Simulation summary

Te_Se in MgZnSe2 [#115] (an ordered alloy) was studied in HSE06 hybrid DFT, where its distance from the Te atom to its nearest neighbour, Se (charge +2) equals 2.61 Å and its displacement of the Te atom from the lattice site (charge +2) equals 0.71 Å.